Crystal & Symmetry & Method & Remark & Enthalpy of mixing ΔH$_{mix}$ with respect to pure Fm-3m platinum and Fm-3m silver [meV/atom] \\
\hline
AgPt & P4/mmm & DFT (PBE) & doubtful: the cell and its end members may not have kept one structure & 52.20 \\